First-principles data

B2NP (Amm2), -1.5% uniaxial strain along [100]
functional: PBE+D3
strain energy Es: 3.346 meV per atom
uniaxial stress (tension positive): -6.826 GPa

InP, (111) biaxial strain, ε = +2%
functional: DFT-PBEsol
strain energy Es: 8.467 meV per atom
avg. in-plane stress (+ = tension): 2.613 GPa
hole effective mass mh* harmonically averaged over directions: 0.093 m_0
lab value: unstrained InP (F-43m): hole mass 0.64 m_e (weighted average)

wurtzite BP, (0001) biaxial strain, ε = +2%
functional: r²SCAN+D3(BJ)
strain energy Es: 13.31 meV per atom
avg. in-plane stress (+ = tension): 9.104 GPa

rutile GeO2, +1.5% equibiaxial strain in (001), other strain components zero
functional: PBE+D3(BJ)
strain energy Es: 5.268 meV per atom
avg. in-plane stress (+ = tension): 5.515 GPa

alpha-LiFeO2-type InLiO2, +2% equibiaxial strain in (001), other strain components zero
functional: PBE+D3
strain energy Es: 7.280 meV per atom
avg. in-plane stress (+ = tension): 5.263 GPa

HfSiC2 (P-4m2), +1.5% biaxial strain in the (001) plane, other dimensions held
functional: PW91
strain energy Es: 6.635 meV per atom
avg. in-plane stress (+ = tension): 5.147 GPa

γ-AlTi, -1.6% axial strain in the [110] direction
functional: EAM (force field)
strain energy Es: 1.597 meV per atom
uniaxial stress (tension positive): -1.886 GPa

2H-CGe, (0001) biaxial strain, ε = +2%
functional: GFN1-xTB (tight binding)
strain energy Es: 11.51 meV per atom
avg. in-plane stress (+ = tension): 7.168 GPa